We ran PBEsol on Cl diffusion along the fcc Rh Σ3[11̄0](112) STGB (remark: the same calculation in r2SCAN missed its lab check) and found that its segregation energy referenced to the solute's lowest-energy site in bulk Rh (negative values favor segregation) is -1.10 eV.